{"formula": "Ta2B2O7(C2O4)", "sg": "Cm", "xc": "DFT (r2SCAN)", "ε_∞": 2.61}
{"formula": "Pa2Ir3Al9", "sg": "Cmcm", "xc": "DFT (PBEsol)", "ΔH_f [eV atom⁻¹]": -0.67}